Computed values

* Si self-diffusion along the Σ19 (331)[1-10] symmetric tilt grain boundary in diamond-cubic Si, q = 0: r2SCAN (remark: not checked against measurements) formation energy of the Si self-interstitial atom (SIA) 2.86 eV